[DFT-HSE06] Cd4ZnSe3STe in C2, Imm2 order with 20% unlike pairs: energy relative to the Imm2 order with 40% unlike pairs = 1.326 meV/atom